DFT results

hydroxyl-covered monoclinic HfO2(-111) with OH densities of 2.3 nm⁻² (terminal) and 2.3 nm⁻² (bridging), N atom (in C6H17HfN2O; bonded to 2 C and Hf, and to Hf of the surface) of the adsorbed product of the step O-Hf(NEtMe)3* + H2O → O-Hf(NEtMe)2(OH)* + HNEtMe (earlier: Hf(NEtMe)4 binds at O-H and loses NEtMe as HNEtMe), areal coverage of 0.76 per square nanometer; r2SCAN+rVV10 (remark: the product may have lower forms); d_N-C 1.48 angstrom; d_N-Hf 2.16 angstrom; N–Hf(surf) bond length 2.40 angstrom; height z (z = 0 at the top heavy atom of the adsorbate-free surface) 0.7 angstrom
(2×2)-O/Ru(0001) (0.25 ML, hcp hollow), N atom (in C2H6N; bonded to 2 C, and to Ru of the surface) of reacted Sn(NMe2)4 (split into C6H18N3Sn (on Ru) and C2H6N (on Ru)), areal coverage of 0.99 per square nanometer; r2SCAN+rVV10 (remark: other products may be lower); d_N-C 1.45 angstrom; N–Ru(surf) bond length 1.95 angstrom; height z (z = 0 at the top heavy atom of the adsorbate-free surface) 0.9 angstrom